Calculated properties

Ca2La2In2N (I41/amd) / DFT (r2SCAN) / reflectivity at 450 nm 55 % / reflectivity at 550 nm 54 % / reflectivity at 633 nm 52 % / reflectivity at 650 nm 51 %
Pt6RuTa2 (No. 12) / DFT (r2SCAN) / average Bader charge of Ta 1.73 e / average Bader charge of Ru -0.10 e / average Bader charge of Pt -0.56 e
MgVFe4 (F-43m) / DFT (r2SCAN) / reflectivity at 450 nm 60 % / reflectivity at 550 nm 56 % / reflectivity at 633 nm 60 % / reflectivity at 650 nm 59 %
AgHg2AlTe4 (I-42m) / r2SCAN+rVV10 / average Bader volume of Ag 25.5 Å³ / average Bader volume of Hg 29.3 Å³ / average Bader volume of Al 8.7 Å³ / average Bader volume of Te 41.6 Å³
CsF5Mo (No. 15) / hybrid DFT (HSE06) / calculated energy band gap 2.79 eV
ScFe2BC (Cmcm) / DFT (r2SCAN) / calculated energy band gap 0.00 eV
CmAsO3 (No. 11) / hybrid DFT (HSE06) / calculated energy band gap 3.91 eV
Gd3TaO7 (Pnma) / DFT (r2SCAN) / C11 277 GPa / C12 118 GPa / C13 71.5 GPa / C22 277 GPa / C23 92.4 GPa / C33 163 GPa
BaBiCu (No. 187) / r2SCAN+rVV10 / reflectivity at 450 nm 35 % / reflectivity at 550 nm 43 % / reflectivity at 633 nm 55 % / reflectivity at 650 nm 55 %
Sr5Pt4 (Pnma) / DFT (r2SCAN) / DOS at E_F 0.24 per eV per atom
Co3Zr5 (No. 193) / DFT (r2SCAN) / number of 4d electrons per zirconium atom in filled states 3.1 / barycentre of the filled part of the Zr 4d band referenced to the Fermi energy -2.02 eV / number of 3d electrons per cobalt atom in filled states 7.9 / barycentre of the filled part of the Co 3d band referenced to the Fermi energy -2.08 eV
CuGa2Pd9 (No. 123) / DFT (r2SCAN) / average Bader volume of Pd 15.4 Å³ / average Bader volume of Cu 11.3 Å³ / average Bader volume of Ga 11.8 Å³